DFT-PBEsol run on Cu2ZrP2 (space group P-3m1), (0001) surface, 18.2 Å film finished: near-Fermi-level density of states (DOS, window half-width ≈ 0.2 eV) = 0.167 states/eV per atom
DFT-PBEsol run on vanadium disilicide, (0001)-oriented film, thickness of about 10 Å, with substitution of the outermost V by Nb (remark: doubtful) finished: near-Fermi-level density of states (DOS, window half-width ≈ 0.2 eV) = 0.720 states/eV per atom
DFT-PBEsol run on GaAl2 (space group C2/m), (100) surface, 7.0 Å film (remark: doubtful) finished: near-Fermi-level density of states (DOS, window half-width ≈ 0.2 eV) = 0.361 states/eV per atom
DFT (r2SCAN) run on intermetallic AuGa, (001)-oriented film, thickness of about 9 Å, with substitution of the outermost Ga by Zn (remark: doubtful) finished: near-Fermi-level density of states (DOS, window half-width ≈ 0.2 eV) = 0.283 states/eV per atom
DFT (r2SCAN) run on palladium indium antimonide (Pd2InSb) (space group Pmma), (100) facet, 10.5 Å slab finished: near-Fermi-level density of states (DOS, window half-width ≈ 0.2 eV) = 0.312 states/eV per atom
DFT (r2SCAN) run on zirconium titanium nitride (ZrTi2N3) (space group P-3m1), (10-10) facet, 5.3 Å slab (remark: doubtful: the average over energy may be far from the value at the Fermi level itself, and can even change the other way) finished: near-Fermi-level density of states (DOS, window half-width ≈ 0.2 eV) = 0.395 states/eV per atom
DFT-PBEsol run on intermetallic PdIn(110) slab (space group Pm-3m), 11.5 Å slab finished: near-Fermi-level density of states (DOS, window half-width ≈ 0.2 eV) = 0.431 states/eV per atom
DFT-PBEsol run on L11 PtCu(11-20) slab, 6.8 Å slab finished: near-Fermi-level density of states (DOS, window half-width ≈ 0.2 eV) = 0.680 states/eV per atom
DFT-PBEsol run on B20 PtAl(001) slab, 4.9 Å slab finished: near-Fermi-level density of states (DOS, window half-width ≈ 0.2 eV) = 0.531 states/eV per atom
DFT-PBEsol run on copper(001) slab, 10.9 Å slab finished: near-Fermi-level density of states (DOS, window half-width ≈ 0.2 eV) = 0.337 states/eV per atom
PW91 run on iridium platinum silicide (IrPtSi2) (space group P2_1/m), (010) facet, 7.1 Å slab finished: near-Fermi-level density of states (DOS, window half-width ≈ 0.2 eV) = 0.456 states/eV per atom
DFT (LDA) run on molybdenum iron boride (MoFe2B4) (space group Immm), (001) facet, 6.3 Å slab finished: near-Fermi-level density of states (DOS, window half-width ≈ 0.2 eV) = 0.699 states/eV per atom, spin polarisation of the electronic states near the Fermi level = -30.34 %, highest spin magnetic moment among all atomic sites = 1.422 Bohr magnetons
DFT-PBEsol run on intermetallic Fe2Ni(10-11) slab (space group P-3m1), 7.9 Å slab finished: near-Fermi-level density of states (DOS, window half-width ≈ 0.2 eV) = 1.177 states/eV per atom, spin polarisation of the electronic states near the Fermi level = -66.02 %, highest spin magnetic moment among all atomic sites = 2.784 Bohr magnetons
BLYP run on zirconium diphosphide(010) slab (space group Pnma), 5.2 Å slab finished: near-Fermi-level density of states (DOS, window half-width ≈ 0.2 eV) = 0.242 states/eV per atom
DFT-PBEsol run on tin germanide (SnGe2) (space group P3m1) finished: near-Fermi-level density of states (DOS, window half-width ≈ 0.2 eV) = 0.068 states/eV per atom
DFT (r2SCAN) run on intermetallic CaBi2(001) slab (space group Cmcm), 11.3 Å slab finished: near-Fermi-level density of states (DOS, window half-width ≈ 0.2 eV) = 0.639 states/eV per atom